Simulation summary

PBEsol ΔSCF on r2SCAN+rVV10 geometries predicts that a surface Al atom (bonded to 4 O, and to C of the adsorbate; 1.5 Å below the adsorbate-free surface's top heavy atom) beside reacted InMe3 (split into C2H6In (on O) and CH3 (on Al)) on OH-terminated amorphous Al2O3 (7.2 OH nm⁻²) (coverage 0.90 per nm²) (remark: its lab check passed, but had no case like this; one small patch, and a learned potential made the glass; the surface is metastable, as it has a lower form; its calibration, in a metal, may not carry over; other products may be lower) has an Al 2p3/2 binding energy (referenced to the vacuum level of the adsorbate-free surface, calibrated to one measured line) of 78.81 eV.